{"formula": "NaYBeF6", "sg": "P21/m, #11", "xc": "r²SCAN", "crystallographic density Dx [g/cc]": 3.53, "cohesion energy [eV per atom]": 5.40}
{"formula": "Zr5MnPb3", "sg": "P63/mcm, #193", "xc": "r²SCAN", "crystallographic density Dx [g/cc]": 9.49, "energy relative to the most stable decomposition products [meV atom⁻¹]": 50, "cohesion energy [eV per atom]": 4.75, "D(EF) [per eV per atom]": 0.68}
{"formula": "Li2Mg", "sg": "I4/mmm", "xc": "r²SCAN", "crystallographic density Dx [g/cc]": 1.04, "energy relative to the most stable decomposition products [meV atom⁻¹]": 2, "cohesion energy [eV per atom]": 1.66, "D(EF) [per eV per atom]": 0.47}
{"formula": "CoFeVO4", "sg": "Imma, #74", "xc": "r2SCAN+U", "crystallographic density Dx [g/cc]": 5.15, "energy relative to the most stable decomposition products [meV atom⁻¹]": 9}
{"formula": "LuOBr", "sg": "R-3m, #166", "xc": "GGA-PBE", "crystallographic density Dx [g/cc]": 6.71, "energy relative to the most stable decomposition products [meV atom⁻¹]": -57, "cohesion energy [eV per atom]": 5.74}
{"formula": "MnCr2O5", "sg": "P-1, #2", "xc": "PBE+U", "crystallographic density Dx [g/cc]": 4.75, "D(EF) [per eV per atom]": 0.29}
{"formula": "K2RuSb2", "sg": "Ibam", "xc": "r²SCAN", "crystallographic density Dx [g/cc]": 4.03, "energy relative to the most stable decomposition products [meV atom⁻¹]": 152, "cohesion energy [eV per atom]": 2.93, "D(EF) [per eV per atom]": 0.52}
{"formula": "HBr2", "sg": "P21/c", "xc": "r2SCAN+rVV10", "crystallographic density Dx [g/cc]": 3.47, "energy relative to the most stable decomposition products [meV atom⁻¹]": 13, "cohesion energy [eV per atom]": 1.93}
{"formula": "MnPO4", "sg": "C2/c, #15", "xc": "r2SCAN+U+rVV10", "crystallographic density Dx [g/cc]": 3.33, "lab value": "MnPO4 (purpurite, Pnma): density = 3.4 g/cm³"}
{"formula": "KWF4", "sg": "Immm", "xc": "r²SCAN", "crystallographic density Dx [g/cc]": 5.10, "cohesion energy [eV per atom]": 4.70}
{"formula": "TiNiAs", "sg": "P63mc, #186", "xc": "r²SCAN", "crystallographic density Dx [g/cc]": 7.20, "energy relative to the most stable decomposition products [meV atom⁻¹]": 110, "cohesion energy [eV per atom]": 4.78, "D(EF) [per eV per atom]": 0.45}
{"formula": "CeZrAs4", "sg": "Pmn21, #31", "xc": "r²SCAN", "crystallographic density Dx [g/cc]": 6.98, "energy relative to the most stable decomposition products [meV atom⁻¹]": 26, "cohesion energy [eV per atom]": 4.56, "D(EF) [per eV per atom]": 0.16}
{"formula": "CsCuThSe3", "sg": "Cmcm, #63", "xc": "r2SCAN+rVV10", "crystallographic density Dx [g/cc]": 6.11, "energy relative to the most stable decomposition products [meV atom⁻¹]": -73, "cohesion energy [eV per atom]": 4.79}
{"formula": "Rb2LiCrI6", "sg": "P-3m1, #164", "xc": "r²SCAN", "crystallographic density Dx [g/cc]": 4.17, "energy relative to the most stable decomposition products [meV atom⁻¹]": 9, "cohesion energy [eV per atom]": 2.63}
{"formula": "CaMnAs2", "sg": "Imm2, #44", "xc": "r²SCAN", "crystallographic density Dx [g/cc]": 4.78, "energy relative to the most stable decomposition products [meV atom⁻¹]": 5, "cohesion energy [eV per atom]": 3.66, "D(EF) [per eV per atom]": 0.05}
{"formula": "ThCmO2(BO3)", "sg": "Cm, #8", "xc": "r²SCAN", "crystallographic density Dx [g/cc]": 8.93, "energy relative to the most stable decomposition products [meV atom⁻¹]": 124, "cohesion energy [eV per atom]": 7.21}